DFT results

extra strontium atom in amorphous hydrogenated silicon carbide (a-SiC:H) with H content of 42%, charge state +2, E_F at midgap, averaged over the lowest-energy site of each cell by r2SCAN+rVV10 on r2SCAN geometries (remark: not checked against measurements; the glass is a bond-switching model) -> dissolution energy relative to bulk Sr 0.54 eV, insertion energy relative to an isolated Sr atom -1.43 eV
zinc-blende AlAs [F-43m], C on As's site next to Si on Al's site, charge 0, C3v symmetry, local vibrational mode: the 2nd highest of 5 found about its light atoms, 2-fold degenerate by PBEsol at r2SCAN's lattice (remark: further local modes may be missing) -> harmonic vibrational frequency (64-site supercell, single k-point) 560 cm^-1